Calculations on the reaction O-SiH2(NHtBu)* + H2O + H2O → O-SiH2(OH)* + tBuNH2 + H2O (co-reactant's ligand exchange; following O-H* + SiH2(NHtBu)2 → O-SiH2(NHtBu)* + tBuNH2; the grafted Si is bonded to one O of the surface) on hydroxylated (101) surface of α-cristobalite SiO2, 4.9 OH nm⁻², all single silanols (surface cell area 1.63 nm²) with r2SCAN+rVV10 yield a Si-O bond length of the newly formed bond in the product of 1.64 Å. With r2SCAN+rVV10, we obtain for the etch step (*Si)Si(OH)3 + H2O2(g) → *Si(OH) + Si(OH)4(g) (H2O2 breaking the last Si-Si back bond; once the site has reacted with 2 H2O) on H-terminated Si(100)-(2×1), one H per dimer atom (surface unit cell of 1.18 nm²) a length of the newly formed Si-O bond in the product of 1.67 Å. Calculations on the reaction O-H* + SiMe2(C2H4CF3)(NMe2) → O-SiMe2(C2H4CF3)* + HNMe2 (SiMe2(C2H4CF3)(NMe2) = (dimethylamino)dimethyl(3,3,3-trifluoropropyl)silane) on amorphous Al2O3 surface bearing 7.2 OH groups per nm² (1.11 nm² surface unit cell) with r2SCAN+rVV10 (remark: one patch of a glass that a learned potential made; the slab has a lower form) yield a length of the new Si-O bond in the product of 1.68 Å.